## film of rhombohedral La4Ti3O12(10-14) on anticotunnite Cs2S(100)
r2SCAN+rVV10 results
work of separation W_sep: 0.940 J m-2
shortest nearest-neighbour distance across the interface: 2.74 Å
interfacial dipole energy: 2.11 eV

## film of body-centered cubic Na(111) on cementite-type Cr3C(010)
r2SCAN+rVV10 results
work of separation W_sep: 1.55 J m-2
shortest nearest-neighbour distance across the interface: 2.88 Å
contact potential across the interface: -2.07 eV